First-principles data

Within r2SCAN shifted to the HSE06 gap, rhombohedral SrSnF$_{6}$ (space group #166) is found to have a refractive index at 589 nm (across c) of 1.48 and a refractive index at 589 nm (along c) of 1.51.
monoclinic Y$_{4}$AgSe$_{2}$S (space group #10) was studied in r²SCAN, where its interband ε2 (3 eV) equals 5.0 and its interband ε2 (5 eV) equals 5.8.
Within r2SCAN+rVV10, orthorhombic Ba$_{4}$SbOTe (space group #63) is found to have an interband ε2 (0.5 eV) of 8.5, an interband ε2 (0.75 eV) of 10, an interband ε2 (1 eV) of 3.9, an interband ε2 (1.25 eV) of 1.4, an interband ε2 (1.5 eV) of 0.96 and an interband ε2 (2 eV) of 1.6.
triclinic C$_{9}$H$_{8}$Cl$_{3}$NO$_{2}$ (space group #2) was studied in r2SCAN+rVV10, where its mean Bader charge (C) equals 0.33 e, its mean Bader charge (H) equals 0.19 e, its mean Bader charge (O) equals -1.25 e, its mean Bader charge (N) equals -1.26 e and its mean Bader charge (Cl) equals -0.23 e.